{"compound": "orthorhombic AuRhGeS4", "space_group": "Imma, #74", "method": "r²SCAN", "strong-absorption onset (α = 10 μm⁻¹) [eV]": 1.428, "R(589 nm) [%]": 40.78, "n(589 nm)": 4.073, "imaginary part of the refractive index at 589 nm": 1.333, "n(193 nm)": 2.085, "imaginary part of the refractive index at 193 nm": 1.795}
{"compound": "8H-SiC", "space_group": "P63mc", "system": "+1.8% shear strain between [11-20] and [1-100]", "method": "TM", "strong-absorption onset (α = 10 μm⁻¹) [eV]": 4.501, "R(589 nm) [%]": 22.55, "n(589 nm)": 2.808, "imaginary part of the refractive index at 589 nm": 0.000, "n(193 nm)": 3.777, "imaginary part of the refractive index at 193 nm": 1.886, "experiment": "unstrained SiC (phase not stated): refractive index 2.654"}
{"compound": "H6FeO3F3", "space_group": "R3m", "method": "HSE06", "remark": "not the ground state; doubtful: the result may have an error that comes from the set-up or the analysis", "strong-absorption onset (α = 10 μm⁻¹) [eV]": 5.829, "R(589 nm) [%]": 3.742, "n(589 nm)": 1.480, "n(193 nm)": 1.541, "imaginary part of the refractive index at 193 nm": 0.459}
{"compound": "tetragonal Ba2HfGeO6", "space_group": "P4/mmm, #123", "method": "r²SCAN", "strong-absorption onset (α = 10 μm⁻¹) [eV]": 4.770, "R(589 nm) [%]": 13.22, "n(589 nm)": 2.143, "imaginary part of the refractive index at 589 nm": 0.000, "n(193 nm)": 2.699, "imaginary part of the refractive index at 193 nm": 0.920}
{"compound": "monoclinic Si3GeC6", "space_group": "Cm, #8", "system": "uniaxially strained by -2.4% along [100]", "method": "r²SCAN", "strong-absorption onset (α = 10 μm⁻¹) [eV]": 3.792, "R(589 nm) [%]": 23.33, "n(589 nm)": 2.868, "imaginary part of the refractive index at 589 nm": 0.030, "n(193 nm)": 3.637, "imaginary part of the refractive index at 193 nm": 1.461}
{"compound": "tetragonal NaBaAgHfS4", "space_group": "P-42c, #112", "method": "r²SCAN", "strong-absorption onset (α = 10 μm⁻¹) [eV]": 3.098, "R(589 nm) [%]": 19.17, "n(589 nm)": 2.557, "imaginary part of the refractive index at 589 nm": 0.044, "n(193 nm)": 1.923, "imaginary part of the refractive index at 193 nm": 1.526}
{"compound": "NaGaTe2", "space_group": "P-4m2", "method": "HSE06", "strong-absorption onset (α = 10 μm⁻¹) [eV]": 3.018, "R(589 nm) [%]": 20.64, "n(589 nm)": 2.650, "imaginary part of the refractive index at 589 nm": 0.182, "n(193 nm)": 2.090, "imaginary part of the refractive index at 193 nm": 1.910}
{"compound": "trigonal Mg5HgS4Se2", "space_group": "P3m1, #156", "system": "biaxially strained by -1.5% in the (11-20) plane", "method": "r²SCAN", "strong-absorption onset (α = 10 μm⁻¹) [eV]": 3.654, "R(589 nm) [%]": 14.63, "n(589 nm)": 2.223, "imaginary part of the refractive index at 589 nm": 0.168, "n(193 nm)": 2.785, "imaginary part of the refractive index at 193 nm": 1.580}